Simulation summary

Compound	Symmetry	Case	Theory	Workfunction [eV]
Hf2C	R-3m	(11-20) surface, 8.1 Å film	r²SCAN	3.28
hafnium nickel germanide (Hf2NiGe2)	C2/m	(001) face, 8.5 Å film	GAM	3.78
intermetallic Hf2NbGa	-	(110) film, about 7 Å thick, with In for the outermost Ga	v2-sregTM	4.63
BaY3Ru	P63/mmc	(10-10) surface, 20.2 Å film	HISS	2.66
Zr2Mo3Ge4	P21/c	(010) surface, 10.2 Å film	GGA-PBEsol	3.82
intermetallic CaY3Bi4	P2/c	(010) face, 8.8 Å film	r²SCAN	4.30
scandium cobalt sulfide (Sc7Co2S2)	Imm2	(010) face, 20.3 Å film	HSE	3.63
intermetallic Pd4AgSn	C2/m	(100) face, 4.2 Å film	r²SCAN	4.51